Computed values

GaN(0001), with OH on three in four of the top Ga atoms and H2O on the rest, after replacing 1.0 OH per nm² by Cl, reaction OH(surface) + 1/2 Cl2(g) → Cl(surface) + 1/2 O2(g) + 1/2 H2(g), 1.05 nm² cell by rev-vdW-DF2//r²SCAN+rVV10 (remark: not checked against measurements; the polar slab has an unscreened field; the starting surface has a lower form) => mean energy change of the reaction on going from zero to this coverage 0.96 eV
anatase-phase TiO2(101) slab, bare at the start, after O → 2 Br replacement at 0.9 O sites per nm², reaction O(surface) + Br2(g) → 2 Br(surface) + 1/2 O2(g), surface unit cell of 1.16 nm² by HSE06//r²SCAN+rVV10 (remark: not checked against measurements) => mean energy change of the reaction on going from zero to this coverage 0.79 eV
clean Al(110) surface after uptake of 2.2 F atoms/nm², reaction F(g) → F(surface), surface unit cell of 0.90 nm² by rev-vdW-DF2//r²SCAN+rVV10 (remark: r2SCAN+rVV10 missed its lab check) => mean energy change of the reaction on going from zero to this coverage -5.49 eV
clean Cu(111) surface after uptake of 1.5 N atoms/nm², reaction NH3(g) → N(surface) + 3/2 H2(g), surface unit cell of 0.66 nm² by RPBE//r²SCAN+rVV10 (remark: r2SCAN+rVV10 missed its lab check) => mean energy change of the reaction on going from zero to this coverage 2.68 eV
initially bare AlN(10-10) after substitution of 3.2 N per nm², each by 3 Br, reaction N(surface) + 3 HBr(g) → 3 Br(surface) + NH3(g), surface unit cell of 0.93 nm² by rev-vdW-DF2//r²SCAN+rVV10 (remark: not checked against measurements; a rebuilt layer, which a real surface needn't reach) => mean energy change of the reaction on going from zero to this coverage -3.56 eV, mean reaction energy between 2.2 nm⁻² and this coverage -1.70 eV
initially clean Ge(100)-p(2×2) with buckled dimers after adsorption of 0.8 HCl molecules per nm², reaction HCl(g) → HCl(surface, split or whole), surface unit cell of 1.28 nm² by r²SCAN+rVV10 (remark: this method missed its lab check on metals) => mean energy change of the reaction on going from zero to this coverage -1.94 eV
initially clean monoclinic HfO2(-111) with 3.1 HF per nm² adsorbed, reaction HF(g) → HF(surface, split or whole), surface unit cell of 1.31 nm² by r²SCAN+rVV10 (remark: not checked against measurements; a rebuilt layer, which a real surface needn't reach) => mean energy change of the reaction on going from zero to this coverage -2.11 eV, mean reaction energy between 1.5 nm⁻² and this coverage -2.00 eV
initially bare m-ZrO2(-111) at an oxygen replacement density of 3.0 nm⁻², with 2 F taking the place of each O, reaction O(surface) + F2(g) → 2 F(surface) + 1/2 O2(g), surface unit cell of 1.33 nm² by RPBE//r²SCAN+rVV10 (remark: not checked against measurements) => mean energy change of the reaction on going from zero to this coverage -4.69 eV
rearranged form of fluorinated β-Ga2O3(010), with terminal F and bridging F, after replacing 0.7 O per nm² by 2 F each, reaction O(surface) + F2(g) → 2 F(surface) + 1/2 O2(g), surface unit cell of 1.37 nm² by rev-vdW-DF2//r²SCAN+rVV10 (remark: not checked against measurements) => mean energy change of the reaction on going from zero to this coverage -3.53 eV
initially bare MgO(100) surface at HBr coverage of 11.4 nm⁻², reaction HBr(g) → HBr(surface, split or whole), surface unit cell of 1.41 nm² by (RPA+rSE)@PBEsol//r²SCAN+rVV10 (remark: not checked against measurements; a rebuilt layer, which a real surface needn't reach) => mean energy change of the reaction on going from zero to this coverage -0.96 eV
α-cristobalite SiO2(101) precovered with 4.9 F/nm², with 2.5 O/nm² each then replaced by 2 F, reaction O(surface) + 2 HF(g) → 2 F(surface) + H2O(g), surface unit cell of 1.63 nm² by RPBE//r²SCAN+rVV10 (remark: not checked against measurements) => mean energy change of the reaction on going from zero to this coverage -0.71 eV, mean reaction energy between 1.8 nm⁻² and this coverage -1.33 eV
4H-SiC(0001), with one H on each top Si atom, after replacing 12.2 H per nm² by F, reaction H(surface) + HF(g) → F(surface) + H2(g), surface unit cell of 0.98 nm² by RPBE//r²SCAN+rVV10 (remark: r2SCAN+rVV10 missed its lab check on metals; a rebuilt layer, which a real surface needn't reach; on the hexagonally stacked one of this polytype's two terraces) => mean energy change of the reaction on going from zero to this coverage -1.06 eV, mean reaction energy between 9.2 nm⁻² and this coverage -0.99 eV
initially clean Si(100)-p(2×2) with buckled dimers after adsorption of 6.8 HCl molecules per nm², reaction HCl(g) → HCl(surface, split or whole), surface unit cell of 1.18 nm² by HSE06//r²SCAN+rVV10 (remark: r2SCAN+rVV10 missed its lab check on metals; a rebuilt layer, which a real surface needn't reach) => mean energy change of the reaction on going from zero to this coverage -1.71 eV, mean reaction energy between 5.1 nm⁻² and this coverage -0.66 eV
(0001)-oriented fluorinated wurtzite ZnO with 5.6 × 10¹⁴ bridging F/cm², after replacement of 5.5 × 10¹⁴ O/cm² with 2 F per O atom, reaction O(surface) + F2(g) → 2 F(surface) + 1/2 O2(g), surface unit cell of 1.08 nm² by r²SCAN+rVV10 (remark: not checked against measurements; the polar slab has an unscreened field) => mean energy change of the reaction on going from zero to this coverage -4.93 eV
fluorine-modified amorphous Al2O3 (bare starting surface, 2.7 substitutions/nm², each replacing one O with 2 F), reaction O(surface) + F2(g) → 2 F(surface) + 1/2 O2(g), surface unit cell of 1.11 nm² by HSE06//r²SCAN+rVV10 (remark: not checked against measurements; a rebuilt layer, which a real surface needn't reach; one patch of a glass that a learned potential made; the slab may be too thin) => mean energy change of the reaction on going from zero to this coverage -5.51 eV
F/NiAl(110) with 26.0 F atoms nm⁻² adsorbed on the originally clean surface, reaction 1/2 F2(g) → F(surface), surface unit cell of 0.92 nm² by rev-vdW-DF2//r²SCAN+rVV10 (remark: r2SCAN+rVV10 missed its lab check; a rebuilt layer, which a real surface needn't reach) => mean energy change of the reaction on going from zero to this coverage -4.25 eV, mean reaction energy between 17.3 nm⁻² and this coverage -4.25 eV
initially clean rutile SnO2(110) with 3.1 adsorbed HCl molecules per nm², reaction HCl(g) → HCl(surface, split or whole), surface unit cell of 1.29 nm² by HSE06//r²SCAN+rVV10 (remark: not checked against measurements; sensitive to the slab's thickness) => mean energy change of the reaction on going from zero to this coverage -2.02 eV, mean reaction energy between 2.3 nm⁻² and this coverage -1.65 eV
initially bare Mo(100), after adsorbing 2.5 Cl per nm², reaction 1/2 Cl2(g) → Cl(surface), 0.79 nm² cell by r²SCAN+rVV10 (remark: this method missed its lab check; r2SCAN+rVV10's magnetism here may be an artefact) => mean energy change of the reaction on going from zero to this coverage -3.48 eV, mean reaction energy between 1.3 nm⁻² and this coverage -3.51 eV
Ir(111), with a quarter layer of O in fcc hollows (2×2), after adsorbing 3.9 Cl per nm², reaction Cl(g) → Cl(surface), 1.02 nm² cell by rev-vdW-DF2//r²SCAN+rVV10 (remark: r2SCAN+rVV10 missed its lab check) => mean energy change of the reaction on going from zero to this coverage -2.93 eV
initially bare β-Si3N4(10-10), after replacing 6.0 N per nm² by 3 F each, reaction N(surface) + 3 HF(g) → 3 F(surface) + NH3(g), 1.32 nm² cell by rev-vdW-DF2//r²SCAN+rVV10 (remark: not checked against measurements; a rebuilt layer, which a real surface needn't reach) => mean energy change of the reaction on going from zero to this coverage -4.72 eV, mean reaction energy between 4.5 nm⁻² and this coverage -2.66 eV
chlorine-modified amorphous InGaZnO4 (bare starting surface, 0.9 substitutions/nm², each replacing one O with 2 Cl), reaction O(surface) + 2 HCl(g) → 2 Cl(surface) + H2O(g), surface unit cell of 1.16 nm² by r²SCAN+rVV10 (remark: not checked against measurements; one patch of a glass that a learned potential made) => mean energy change of the reaction on going from zero to this coverage -3.05 eV
O/TiN(100) with 8.4 O atoms nm⁻² adsorbed on the originally clean surface, reaction H2O(g) → O(surface) + H2(g), surface unit cell of 0.71 nm² by RPBE//r²SCAN+rVV10 (remark: not checked against measurements; a rebuilt layer, which a real surface needn't reach; the slab may be too thin) => mean energy change of the reaction on going from zero to this coverage -0.55 eV
clean Pt(111) surface after uptake of 3.7 H atoms/nm², reaction H(g) → H(surface), surface unit cell of 0.80 nm² by RPBE//r²SCAN+rVV10 (remark: r2SCAN+rVV10 missed its lab check; r2SCAN+rVV10's magnetism here may be an artefact) => mean energy change of the reaction on going from zero to this coverage -2.64 eV
Cl/InP(110) with 10.9 Cl atoms nm⁻² adsorbed on the originally clean surface, reaction 1/2 Cl2(g) → Cl(surface), surface unit cell of 1.47 nm² by HSE06//r²SCAN+rVV10 (remark: r2SCAN+rVV10 missed its lab check on metals; a rebuilt layer, which a real surface needn't reach) => mean energy change of the reaction on going from zero to this coverage -1.46 eV, mean reaction energy between 8.2 nm⁻² and this coverage -1.16 eV
initially bare Ru(0001), after adsorbing 5.3 F per nm², reaction HF(g) → F(surface) + 1/2 H2(g), 0.76 nm² cell by RPBE//r²SCAN+rVV10 (remark: r2SCAN+rVV10 missed its lab check) => mean energy change of the reaction on going from zero to this coverage -0.01 eV
clean W(110) surface after uptake of 4.7 Cl atoms/nm², reaction Cl(g) → Cl(surface), surface unit cell of 0.85 nm² by RPBE//r²SCAN+rVV10 (remark: r2SCAN+rVV10 missed its lab check) => mean energy change of the reaction on going from zero to this coverage -3.61 eV